compound & space group & case & functional & remark & result & lab value \\
\hline
Nb$_2$Br$_7$Cl & Cm, no. 8 & - & r2SCAN & - & theoretical band gap 1.06 eV & - \\
NbW7 & P4/mmm & +2.4% uniaxial strain along [110] & HSE06 & - & theoretical band gap 0.00 eV & - \\
stannous selenide (SnSe) & Pm$\bar{3}$m, no. 221 & - & HSE06 & - & formation energy -0.11 eV/atom & SnSe (Pnma): formation enthalpy -0.471 eV/atom (298 K, hot-zone calorimetry) \\
CsMg$_2$Sn$_2$As$_3$ & Pmmm, no. 47 & - & PET-MAD-S 1.6 (machine-learned potential) & without LO-TO splitting & highest zone-center phonon frequency 273 cm-1 & - \\
CsRbK2Ca4P4 & I4mm & - & SevenNet-l3i5 (machine-learned potential) & - & lowest optical phonon at the zone centre (negative if imaginary) 31.34 cm⁻¹ & - \\
CH7F5N6O2S & P-1 & at 3 GPa & CHGNet 0.3.0+D3(BJ) (machine-learned potential) & doubtful: it relaxed to a cell whose proportions differ from the given one's by over 8% & lowest optical phonon at the zone centre (negative if imaginary) 59.86 cm⁻¹ & - \\
Cs$_3$RbRhO$_4$ & Cm, no. 8 & +3.6% [010]/[100] shear strain & mBEEF & - & net magnetic moment 0.33 μB/atom & - \\
Mo$_2$Al$_3$ & I4/mmm, no. 139 & - & rev-vdW-DF2 & - & theoretical band gap 0.00 eV & - \\